formula; symmetry; system; theory; remark; result
PdSn; Cmcm, #63; -; SevenNet-l3i5 (machine-learned potential); -; E_form -0.47 eV per atom
HgMg3Se4; Amm2, #38; -; r2SCAN+SOC; doubtful: it includes the strain energy of another functional's geometry; E_form -1.16 eV per atom
CaO3; Aea2; -; PBEsol; -; cell volume per atom 11.9 Å3/atom
ScIn2Al; P4/mmm; on the lattice of YIn2Al; r2SCAN; without LO-TO splitting; highest phonon wavenumber at q = 0 (without LO–TO splitting) 201 cm^-1
Cu5In; C2/m; -1.5% biaxial strain in the (001) plane; HSE06; -; cell volume per atom 13.3 Å3/atom
LaRu2Si2N; I4/mmm, #139; -; PBEsol; -; cell volume per atom 15.8 Å3/atom
Cs2Au2ZrS3Se; P1; -; PBEsol; -; "lowest zone-centre optic mode frequency (negative when imaginary) 25.41 cm^-1; average high-frequency dielectric constant 6.233; orientationally averaged refractive index in the long-wavelength limit 2.497"
V2Al; Cmcm, #63; at 9 GPa; r2SCAN+D3(BJ)-ATM; -; electronic density of states near the Fermi level (within about 0.2 eV) 0.785 states/eV per atom
ZnNbF6; P312, #149; at 15 GPa; r2SCAN; -; volumetric change -15.59 %
Cs2CN2; C2/m, #12; -; PBEsol; -; E_form -0.51 eV per atom
Mg2Pb2SnS5; R3m, #160; at 2 GPa; r2SCANh; -; calculated bandgap 0.76 eV
Cd4Hg3S6Se; R3m, #160; -; PET-MAD-S 1.6+D3(BJ) (machine-learned potential); -; E_form -0.59 eV per atom